{"formula": "rock salt magnesium oxide", "case": "V_O defect, most stable geometry for each charge state", "xc": "DD-r2SCAN", "remark": "the supercell may bias an open shell's anisotropy; not checked against measurements", "elastic dipole P at charge +1, Fermi level at the valence band maximum, with P_ij = P δ_ij (positive for expansion of the host) [eV]": 2.7}
{"formula": "amorphous indium gallium oxide with an atomic In:Ga ratio of 1:5", "case": "Ga atom (with a share of the trapped electrons; neighbours O at 1.86, 1.88 and 1.89 Å; nearest metal Ga at 2.56 Å; 1.65 Å from the defect) at an O vacancy (charge 0; the missing O was bonded to 4 Ga; nearest metals Ga at 1.3 Å, Ga at 1.6 Å, Ga at 2.3 Å, Ga at 2.3 Å and Ga at 3.4 Å)", "xc": "LAK on r2SCAN geometries", "remark": "such values missed their lab check; a learned potential made the glass", "gallium-71 quadrupolar coupling C_Q [MHz]": 10.2, "asymmetry parameter η of the electric field gradient tensor": 0.52}
{"formula": "clean p(2×2)-reconstructed Ge(100) surface with asymmetric (buckled) dimers after uptake of 12.5 N atoms/nm²", "case": "reaction N(g) → N(surface), surface unit cell of 1.28 nm²", "xc": "rev-vdW-DF2//r2SCAN+rVV10", "remark": "r2SCAN+rVV10 missed its lab check on metals; a rebuilt layer, which a real surface needn't reach", "mean ΔE_rxn from zero up to this coverage [eV]": -5.04}
{"formula": "ScPdGa", "sg": "#62", "case": "r2SCAN-relaxed structure, b < a < c", "xc": "r2SCAN + spin-orbit coupling", "ρ₀λ product along a (constant mean free path approximation) [×10⁻¹⁶ Ω m²]": 9.51, "ρ₀λ product along b (constant mean free path approximation) [×10⁻¹⁶ Ω m²]": 13.8, "product of bulk resistivity and electron mean free path for current along c, with constant mean free path [×10⁻¹⁶ Ω m²]": 21.3, "constant-mean-free-path ρλ (harmonic mean over the three principal axes) [×10⁻¹⁶ Ω m²]": 13.4}
{"formula": "CaPdPb", "sg": "#189", "case": "r2SCAN lattice parameters and atomic positions", "xc": "DFT-HSE06", "ρ₀λ product along a (constant mean free path approximation) [×10⁻¹⁶ Ω m²]": 23.0, "product of bulk resistivity and electron mean free path for current along c, with constant mean free path [×10⁻¹⁶ Ω m²]": 16.9, "constant-mean-free-path ρλ (harmonic mean over the three principal axes) [×10⁻¹⁶ Ω m²]": 20.5}
{"formula": "wurtzite AlN doped with 16.7% Y on the cation sites", "case": "cell relaxed to zero stress, single Al40Y8N48 SQS, all units switched together via the layered hexagonal phase", "xc": "r2SCAN+rVV10", "remark": "not checked against measurements", "energy barrier to polarisation reversal, ΔE_b [meV per formula unit]": 237.4, "end-point energy difference of the switching path (final minus initial) at fixed dopant arrangement [meV per formula unit]": 5.2}
{"formula": "dissociation of gaseous HSCH2CH2SH into CH2CH2SH and SH", "case": "parent molecule: 1,2-ethanedithiol", "xc": "ωB97M-V//ωB97X-D3(BJ)", "remark": "not checked against measurements", "bond strength (BDE, 0 K) [eV]": 3.14}
{"formula": "surface reaction SiH2Cl* → SiHCl* + H* on the Si-terminated MnP-type RhSi(011) surface (axes b < a < c)", "xc": "harmonic transition-state theory on optB88-vdW//rev-vdW-DF2", "remark": "the same calculation in rev-vdW-DF2 missed its lab check on barriers", "log10(k_f/s⁻¹) at 200 °C": 9.6, "log10(k_f/s⁻¹) at 300 °C": 10.3, "log10(k_f/s⁻¹) at 400 °C": 10.8, "log10 of the reverse reaction rate per site in s⁻¹ at unit coverages and 300 °C": 8.8}
{"formula": "amorphous SiO2 with 4.1 OH per nm²", "case": "reaction O-H* + ZrCp(NMe2)3 → O-Zr(C5H5)(NMe2)2* + HNMe2 (with further changes of bonds; ZrCp(NMe2)3 = (cyclopentadienyl)tris(dimethylamido)zirconium), 1.45 nm² cell, gas at 10 Pa", "xc": "transition-state theory on HSE06-D3(BJ)//r2SCAN+rVV10", "remark": "r2SCAN+rVV10 missed its lab check on sticking probabilities; an upper limit; no saddle was found; one patch of a glass that a learned potential made; the slab has a lower form", "log10 of the fraction of impinging molecules that react at 250 °C": 0.0}
{"formula": "bare α-Al2O3(0001)", "case": "band of the C-H stretch of CH3 bonded to Si (one mode per cell) at the reacting site after the step SiMe3(NMe2) → SiMe3* + NMe2*, 1.4 nm² cell", "xc": "r2SCAN+rVV10", "remark": "the product may have lower forms", "bond length averaged over the stretching bonds [angstrom]": 1.092, "Cartesian interatomic force constant along the bond [eV/Å²]": 30.6}
{"formula": "electron-impact cracking of HfCl3(OH) gas to HfCl2(OH)⁺ + Cl + 2e⁻", "xc": "B2GP-PLYP-D3(BJ)//ωB97X-D3(BJ)", "remark": "not checked against measurements", "thermodynamic threshold (T = 0 K) [eV]": 12.63}
{"formula": "reaction Ru(CH3)Cp(CO)2* → Ru(CH3)Cp(CO)* + CO* on Ru(0001)", "xc": "r2SCAN+rVV10//rev-vdW-DF2", "remark": "this method puts whole depositions too far uphill", "ΔE_rxn (species adsorbed separately) [eV]": -0.58}
{"formula": "amorphous In-Ga-Zn oxide (In:Ga:Zn = 5:1:3)", "case": "random O atom, defect-free", "xc": "r2SCAN with a full core hole", "remark": "such values missed their lab check; a learned potential made the glass", "highest O K-edge XAS centroid among 32 sites (528–548 eV window, 1 eV broadening, aligned to the experimental peak of ZnO) [eV]": 538.90, "site-to-site variation (1σ) in the O K-edge XAS centroid energy across 32 sites [eV]": 0.24, "site-averaged O K-edge NEXAFS centroid for the 3 atoms with a first coordination shell of 2 In and 1 Ga (528–548 eV window, 1 eV broadening, calibrated to the experimental peak position of ZnO) [eV]": 538.49, "centroid of the O K-edge X-ray absorption spectrum between 528 and 548 eV, broadened by 1 eV, aligned to the experimental peak of ZnO and averaged over the 3 sites where O is coordinated by 2 In, 1 Ga and 1 Zn [eV]": 538.38, "site-averaged O K-edge NEXAFS centroid for the 3 atoms with a first coordination shell of 2 In and 1 Zn (528–548 eV window, 1 eV broadening, calibrated to the experimental peak position of ZnO) [eV]": 538.27, "site-averaged O K-edge NEXAFS centroid for the 7 atoms with a first coordination shell of 2 In and 2 Zn (528–548 eV window, 1 eV broadening, calibrated to the experimental peak position of ZnO) [eV]": 538.44}
{"formula": "superlattice of alternating rutile TiO2 and SiO2 layers in the (101) orientation", "case": "1 and 1 cation planes in turn, stress-free, space group P21, the ideal rutile cell's axes, single domain at 0 K and fixed strain", "xc": "DFT-PBEsol", "remark": "the same calculation in r2SCAN+rVV10 missed its lab check; the cell is polar, so this may be a frozen ferroelectric's response; undoped rutile TiO2 comes out much too soft", "min. principal dielectric constant (static)": 28.2, "intermediate principal static dielectric constant": 56.8, "maximum principal static relative permittivity": 62.7}
{"formula": "(21-33) TB in WC-type TaN", "xc": "DFT-r2SCAN", "remark": "not checked against measurements; a lower structure may exist; the cut leaves faces that lie above the crystal's plain ones", "work of separation per unit area [J/m^2]": 3.98}
{"formula": "W(110) (clean surface)", "case": "surface W atom (bonded to 10 W, and to S of the adsorbate; 0.1 Å above the adsorbate-free surface's top heavy atom; one of 2 alike) beside intact adsorbed EtSH, surface coverage 0.88 nm⁻²", "xc": "PBEsol ΔSCF on r2SCAN+rVV10 geometries", "remark": "its lab check passed, but had no case like this; at best metastable, as a reacted form is lower", "W 4f7/2 core-level binding energy (CLBE, Fermi-level reference, aligned to one measured peak) [eV]": 31.21, "binding energy offset of the tungsten 4f7/2 photoemission peak from the substrate's own peak [eV]": -0.18}
{"formula": "formation of MoCl2* and NH2* from Mo(NH2)Cl2* on the Mo/N-terminated (001) facet of β-phase Mo2N", "xc": "harmonic transition-state theory on RPBE//rev-vdW-DF2", "log10(k_f/s⁻¹) at 200 °C": 6.0, "log10(k_f/s⁻¹) at 300 °C": 7.2, "log10(k_f/s⁻¹) at 400 °C": 8.1, "log10 of the reverse reaction rate per site in s⁻¹ at unit coverages and 300 °C": 8.7}
{"formula": "Sc2Ir5SiB2", "sg": "#127", "case": "r2SCAN lattice parameters and atomic positions", "xc": "LAK", "average carrier speed at the Fermi level [×10⁵ m/s]": 4.92}
{"formula": "Ge on Ga's site with added H near the interface of amorphous Al2O3 on amorphous InGa3Zn2O8", "case": "2.1 Å into the amorphous InGa3Zn2O8 from interface 1", "xc": "HISS", "remark": "one site in one model; the glass itself may hold the carrier; includes a wider rearrangement of the stack; the same calculation in HSE06 missed its lab check", "(+2/0) charge transition level above the a-InGa3Zn2O8 VBM [eV]": 3.59}
{"formula": "the gas-phase protolysis ZrF4 + HCl → ZrClF3 + HF", "xc": "PBE0-D3(BJ)//ωB97X-D3(BJ)", "remark": "the same calculation in ωB97M-V missed its lab check on transition metals' reaction enthalpies", "ΔH_rxn at 298 K [kJ mol⁻¹]": 19.5}
{"formula": "low-density a-InGaZnO4 (ρ = 5.53 g/cm³)", "case": "O atom (bonded to 1 In and 2 Ga at 1.80 to 2.17 Å), sample 5, generated by quenching, no defect introduced", "xc": "LAK on r2SCAN geometries", "remark": "such values missed their lab check; a learned potential made the glass", "¹⁷O C_Q [MHz]": 4.73}
{"formula": "SrPdIn2", "sg": "Cmcm", "case": "r2SCAN structure, axes a < c < b", "xc": "PBEsol + Boltzmann transport with a constant mean free path", "remark": "the same calculation in r2SCAN missed its lab check", "ordinary low-field Hall coefficient R_H for B ∥ a at 295 K (negative for electrons) [×10⁻¹⁰ m³/C]": -2.57, "ordinary Hall effect (OHE) coefficient in a weak b-axis magnetic field at 295 K (negative for electrons) [×10⁻¹⁰ m³/C]": 3.46, "low-field ordinary R_H (295 K, H ∥ c) [×10⁻¹⁰ m³/C]": -0.058, "ordinary Hall coefficient R_0 in the weak-field limit at 295 K, averaged over directions (negative for electron-like carriers) [×10⁻¹⁰ m³/C]": 0.279}
{"formula": "bare Cu(111) slab", "case": "reaction Ru(EtCp)2 → C14H17Ru* + H* (by C-H scission; Ru(EtCp)2 = bis(ethylcyclopentadienyl)ruthenium) at a full inhibitor layer of butylphosphonic acid (bound by BuPO3H2 → PC4H10O3* + ½ H2; 5.4 per nm²), less one molecule per cell,, 1.48 nm² surface unit cell", "xc": "r2SCAN+rVV10", "remark": "an unconfirmed saddle; the inhibitors move aside, over an unknown barrier; the reference layer relaxed to a lower form", "net Bader charge of the reacting Cu atom at the TS [e]": 0.17, "net Bader charge of the reacting C atom at the TS [e]": -0.19, "net Bader charge of the reacting H atom at the TS [e]": -0.13}
{"formula": "one Al atom on free-standing pristine monolayer h-BN, at 6% biaxial tension", "case": "where it lands, in a periodic sheet of 72 atoms", "xc": "r2SCAN+rVV10", "E_HOMO − E_vac (atom side) [eV]": -3.63, "LUMO level, with the atom-side vacuum level as zero [eV]": -2.57}